Calculated properties

monoclinic zirconium dioxide, W_Zr, total magnetic moment 2 μB for q = 0 and 3 μB for q = -1
functional: HSE06
remark: such barriers missed their lab check, and real ones can be far lower
classical e⁻ capture barrier (CCD curve crossing, q_initial = 0): 0.15 eV

α-quartz silicon dioxide, V_O–S_O pair, μ_tot(q = +1) = 1 μB, μ_tot(q = 0) = 0 μB, q = 0 in a metastable atomic configuration
functional: DD-r2SCAN
remark: one charge is never the lowest (negative U); such barriers missed their lab check, and real ones can be far lower
classical e⁻ capture barrier (CCD curve crossing, q_initial = +1): 0.91 eV
non-radiative electron-capture barrier by Marcus theory, starting from charge state +1: 0.84 eV

monoclinic HfO2 (P21/c), N on O's site, on the O site with 3 Hf neighbours at a mean 2.08 Å, net spin 0 μB at charge +3 and 1 μB at charge +2, in a metastable form at charge +2
functional: DD-r2SCAN
remark: one charge is never the lowest (negative U); a lower electronic state was found; the carrier changes its orbital on the way; one vibration describes it poorly; the host also self-traps holes; such barriers missed their lab check, and real ones can be far lower
classical hole-capture energy barrier from the crossing of the configuration-coordinate curves, initial charge +2: 0.04 eV

ordered Hf0.5Zr0.5O2 (Pc), W_Hf, total magnetic moment 2 μB for q = -2 and 1 μB for q = -3
functional: HSE06
remark: one charge is never the lowest (negative U); such barriers missed their lab check, and real ones can be far lower
classical e⁻ capture barrier (CCD curve crossing, q_initial = -2): 0.17 eV

cubic indium(III) phosphide (F-43m), Ir_In, total magnetic moment 2 μB for q = 0 and 3 μB for q = -1
functional: r2SCAN
remark: the spin is unsure; such barriers missed their lab check, and real ones can be far lower
classical e⁻ capture barrier (CCD curve crossing, q_initial = 0): 0.00 eV
non-radiative electron-capture barrier by Marcus theory, starting from charge state 0: 0.00 eV
Marcus barrier for valence-band hole capture by the -1 charge state: 0.91 eV

β-Si3N4 (P63/m), Sb on Si's site, net spin 1 μB at charge -2 and 0 μB at charge -3
functional: HISS
remark: it has rearranged away from the named sites; one vibration describes it poorly; such barriers missed their lab check, and real ones can be far lower
classical e⁻ capture barrier (CCD curve crossing, q_initial = -2): 0.06 eV
non-radiative electron-capture barrier by Marcus theory, starting from charge state -2: 0.06 eV

wurtzite AlN (P63mc), vacancy of N, net spin 0 μB at charge +1 and 1 μB at charge 0
functional: r2SCAN
remark: from an extrapolated curve; such barriers missed their lab check, and real ones can be far lower
classical e⁻ capture barrier (CCD curve crossing, q_initial = +1): 0.05 eV

4H-silicon carbide (P63mc), Pt_Si, hexagonal Si site, spin moment 0 μB in charge state +2 and 1 μB in charge state +1
functional: HISS
remark: such barriers missed their lab check, and real ones can be far lower
classical hole-capture energy barrier from the crossing of the configuration-coordinate curves, initial charge +1: 0.15 eV
Marcus barrier for valence-band hole capture by the +1 charge state: 0.12 eV

diamond cubic silicon (Fd-3m), O_i–Se_Si pair, total magnetic moment 0 μB for q = +2 and 1 μB for q = +1
functional: HISS
remark: from an extrapolated curve; such barriers missed their lab check, and real ones can be far lower
classical hole-capture energy barrier from the crossing of the configuration-coordinate curves, initial charge +1: 1.49 eV

wurtzite gallium(III) nitride, Au_Ga, total magnetic moment 3 μB for q = +1 and 2 μB for q = 0
functional: DD-r2SCAN
remark: such barriers missed their lab check, and real ones can be far lower
classical hole-capture energy barrier from the crossing of the configuration-coordinate curves, initial charge 0: 0.20 eV
Marcus barrier for valence-band hole capture by the 0 charge state: 0.22 eV

IGZO (P2/m), Li_Zn, ordered-cation model, N↑ − N↓ equivalent to 2 μB at q = +1 and 1 μB at q = 0
functional: HISS
remark: from an extrapolated curve; such barriers missed their lab check, and real ones can be far lower
classical e⁻ capture barrier (CCD curve crossing, q_initial = +1): 0.63 eV
non-radiative electron-capture barrier by Marcus theory, starting from charge state +1: 0.79 eV
classical hole-capture energy barrier from the crossing of the configuration-coordinate curves, initial charge 0: 0.05 eV
Marcus barrier for valence-band hole capture by the 0 charge state: 0.06 eV

zinc-blende SiGe (F-43m), interstitial Si, an ordered alloy, net spin 0 μB at charge +2 and 1 μB at charge +1
functional: HISS
remark: it has rearranged away from the named sites; one charge is never the lowest (negative U); one vibration describes it poorly; such barriers missed their lab check, and real ones can be far lower
classical hole-capture energy barrier from the crossing of the configuration-coordinate curves, initial charge +1: 0.00 eV

alpha-Al2O3 (R-3c), vacancy of O, net spin 1 μB at charge -1 and 0 μB at charge -2
functional: HISS
remark: one charge is never the lowest (negative U); such barriers missed their lab check, and real ones can be far lower
classical e⁻ capture barrier (CCD curve crossing, q_initial = -1): 0.09 eV
non-radiative electron-capture barrier by Marcus theory, starting from charge state -1: 0.09 eV

germanium-I, Ge_i, total magnetic moment 0 μB for q = +2 and 1 μB for q = +1
functional: HISS
remark: one charge is never the lowest (negative U); one vibration describes it poorly; such barriers missed their lab check, and real ones can be far lower
classical hole-capture energy barrier from the crossing of the configuration-coordinate curves, initial charge +1: 0.03 eV

hexagonal lanthana (P-3m1), Mn_La, total magnetic moment 4 μB for q = 0 and 5 μB for q = -1
functional: r2SCAN
remark: the carrier changes its orbital on the way; one vibration describes it poorly; from an extrapolated curve; such barriers missed their lab check, and real ones can be far lower
classical e⁻ capture barrier (CCD curve crossing, q_initial = 0): 0.00 eV
non-radiative electron-capture barrier by Marcus theory, starting from charge state 0: 0.02 eV

β-Ga2O3 (C2/m), vacancy of O next to interstitial H, on the O site with 3 Ga neighbours at a mean 1.91 Å, net spin 0 μB at charge +3 and 1 μB at charge +2, in a metastable form at charge +3
functional: HSE06
remark: it has rearranged away from the named sites; one charge is never the lowest (negative U); the pair isn't bound at some charges; one vibration describes it poorly; from an extrapolated curve; such barriers missed their lab check, and real ones can be far lower
classical e⁻ capture barrier (CCD curve crossing, q_initial = +3): 0.00 eV
non-radiative electron-capture barrier by Marcus theory, starting from charge state +3: 0.00 eV

c-indium(III) oxide, V_O, total magnetic moment 0 μB for q = +2 and 1 μB for q = +1
functional: DD-r2SCAN
remark: the host also self-traps holes; such barriers missed their lab check, and real ones can be far lower
classical hole-capture energy barrier from the crossing of the configuration-coordinate curves, initial charge +1: 1.55 eV